First-principles data

Calculations on the prereaction complex for gas-phase formation of In(CH$_{3}$CH$_{2}$O)(CH$_{3}$)$_{2}$ and CH$_{4}$ from In(CH$_{3}$)$_{3}$ and CH$_{3}$CH$_{2}$OH by protonolysis (singlet) with ωB97X-D3(BJ) yield a H–C distance (bond formed in the reaction) of 3.02 Å and a Mayer bond order (MBO) of the H–C bond created during the reaction of 0.00. Calculations on the transition state for conversion of Al(CH$_{3}$)$_{2}$(OH) and H$_{2}$O into Al(CH$_{3}$)(OH)$_{2}$ and CH$_{4}$ by homogeneous vapor-phase protonolysis (singlet path) with ωB97X-D3(BJ) yield a distance between the H and C atoms of the bond being made of 1.49 Å and a Mayer bond order of the forming H-C bond of 0.37. Calculations on the transition state of the gas-phase protolysis Rh(CH2CHCH2)3 + CH3SH → Rh(CH2CHCH2)2(CH3S) + CH3CHCH2 (singlet path) with ωB97X-D3(BJ) yield a distance between the H and C atoms of the bond being made of 1.43 Å and a Mayer bond order of the forming H-C bond of 0.44.